Calculated properties

Crystal	Symmetry	Case	Method	Remark	Result
Fe5NiB6	Amm2	P substituting for B (site 1 of 4), 1 in 18	N12	-	density of states within about 0.4 eV of the Fermi level 0.696 states/eV per atom; spin polarisation near the Fermi level -20.20 %; net spin moment of the cell 8.073 μB; largest spin moment on one atom 0.670 μB
GeSi3C3Sn	Amm2	(010) surface, 13.8 Å film	DFT (PBEsol)	-	work function 4.91 eV
Zr5C2N3(110) surface	I4/mmm	film 6.9 angstroms in thickness	r²SCAN+rVV10	-	density of states within about 0.2 eV of the Fermi level 0.263 states/eV per atom
La4GeP2Se	P2/m	neutral lanthanum vacancy (next to 2 Ge, 3 P and 1 Se), 32-site supercell	DFT (PBEsol)	-	density of states within about 0.4 eV of the Fermi level 0.488 states/eV per atom
NpCo2Si2	I4/mmm	silicon-site germanium, substituted fraction x = 1/10	vdW-DF2	not the ground state	density of states within about 0.4 eV of the Fermi level 1.233 states/eV per atom; spin polarisation near the Fermi level 48.83 %; net spin moment of the cell 19.12 μB; largest spin moment on one atom 3.386 μB
Zr2Ta3Ge4(100) surface	P2_1/c	film 13.0 angstroms in thickness	DFT (r2SCAN)	-	mean distance to the nearest neighbour 2.626 Å; distance between the film's outermost nuclei 12.04 Å; shortest distance between two atoms 2.536 Å
Pt3TeSe5	Cm	-	rev-vdW-DF2	-	energy of formation -0.37 eV per atom
NaBaAgSnSe4	I-4	(100) surface, 14.8 Å film	hybrid DFT (HSE06)	-	mean distance to the nearest neighbour 2.682 Å; distance between the film's outermost nuclei 14.36 Å; shortest distance between two atoms 2.489 Å
Sc3AgRh2Ge3	Amm2	-	PBEsol+DMFT	-	largest lasting moment of a d shell in the paramagnet 0.054 μB; largest instantaneous moment of a d shell 1.191 μB; mass enhancement of the quasiparticles 1.043
FrVN2	Fd-3m	vanadium-site tantalum, substituted fraction x = 1/8	hybrid DFT (HSE06)	-	lattice constant a 8.392 Å; mean distance from the doped site to its 4 nearest neighbours 1.925 Å; change in volume per atom 2.531 %
TaNi5	F-43m	neutral nickel-on-tantalum antisite defect, Ni-rich case, periodic cell with 24 atoms	MACE-MPA-0 (machine-learned potential)	-	defect formation energy 1.69 eV
Cs3KAg2SbAs	Pm	-	EV93	-	mean electronic relative permittivity 6.262; long-wavelength refractive index (mean over directions) 2.502
MgTi4N5(001) surface	Immm	film 22.4 angstroms in thickness	DFT (r2SCAN)	-	work function 3.16 eV
Mg5Sc4	I4/mmm	(110) surface, 13.3 Å film	hybrid DFT (HSE06)	-	theoretical band gap 0.00 eV
CdSbO2Cl	P21/m	(110) surface, 13.2 Å film	hybrid DFT (HSE06)	-	theoretical band gap 3.49 eV
Ba3ScNb2O9	P-3m1	neutral Sc-on-Nb antisite, 45-atom cell	r²SCAN+SOC	doubtful: the average over energy may be far from the value at the Fermi level itself, and can even change the other way	density of states within about 0.4 eV of the Fermi level 0.151 states/eV per atom